{"formula": "cubic ruthenium monoaluminide", "sg": "Pm-3m", "case": "tensile axis ∥ [210], all other σ_ij = 0", "xc": "r2SCAN", "remark": "past the first instability in r2SCAN", "bond length d of the most stretched Ru–Ru pair at a tensile strain of 17.5% [angstrom]": 3.452, "bond length d of the most stretched Ru–Ru pair at a tensile strain of 19.1% [angstrom]": 3.499, "bond length d of the most stretched Ru–Ru pair at a tensile strain of 19.7% [angstrom]": 3.518, "bond length d of the most stretched Ru–Ru pair at a tensile strain of 20% [angstrom]": 3.530, "bond length d of the most stretched Ru–Ru pair at a tensile strain of 20.6% [angstrom]": 3.559, "bond length d of the most stretched Ru–Ru pair at a tensile strain of 21.2% [angstrom]": 3.635}
{"formula": "hexagonal elemental ruthenium", "sg": "P63/mmc", "case": "stretched equally in all directions within (11-20), thickness unconstrained", "xc": "r2SCAN", "remark": "past the first instability in r2SCAN", "length of the most stretched Ru–Ru bond at 8% biaxial strain [angstrom]": 2.837, "length of the most stretched Ru–Ru bond at 10% biaxial strain [angstrom]": 2.888, "length of the most stretched Ru–Ru bond at 12% biaxial strain [angstrom]": 2.938, "length of the most stretched Ru–Ru bond at 14% biaxial strain [angstrom]": 2.982, "length of the most stretched Ru–Ru bond at 15% biaxial strain [angstrom]": 3.006, "length of the most stretched Ru–Ru bond at 16% biaxial strain [angstrom]": 2.913}